Calculated properties

r²SCAN predicts that SrCrTiO6 (P-1) has a volumetric mass density of 3.99 g/cm3, a formation energy ΔEcp relative to the most competing phases of 48 meV per atom and a cohesive energy of the solid of 5.76 eV/atom.
r²SCAN predicts that PdZrO3 (P21) has a cell volume per atom of 12 Å³ per atom.
r²SCAN+rVV10 gives Ni3GeS5 (P6_3mc) a volumetric mass density of 4.52 g/cm3, a formation energy ΔEcp relative to the most competing phases of 78 meV per atom, a cohesive energy of the solid of 4.20 eV/atom and a DOS at the Fermi level of 0.16 per eV per atom.
r²SCAN predicts that ordered Sn0.8Si0.2 (P3) has a computed E_gap of 0.0 eV.
r²SCAN predicts that Ni2Co2SeS7 (Pm) has a net magnetization of 0.5 μB per atom.
r²SCAN+rVV10 predicts that Rb8Cu5Pd7S16 (P-1) (remark: the magnetic order is undecided) has a net magnetization of 0.0 μB per atom.
r²SCAN+rVV10 gives Cs2TlErBr6 (P21/c) a cell volume per atom of 39 Å³ per atom.
r²SCAN predicts that Sr3Cd2Pb2 (Immm) has a cell volume per atom of 34 Å³ per atom.
r²SCAN predicts that Fe2AgGe (P-3) has a highest magnetic moment on any atom of 2.96 μB and a magnitude of the spin polarization at the Fermi level of 8 %.
r²SCAN gives NaNi4O8 (C2/m) a highest magnetic moment on any atom of 0.31 μB, a magnetic polarization J of 0.09 T, a magnitude of the spin polarization at the Fermi level of 100 % and an energy change from FM to the most stable non-FM ordering of 4 meV per magnetic atom.
r²SCAN+rVV10 predicts that SiAs2Se7 (P2/c) has a net magnetization of 0.0 μB per atom.
PBEsol gives Ti15CrC13 (R3m) an incompressibility of 210 GPa.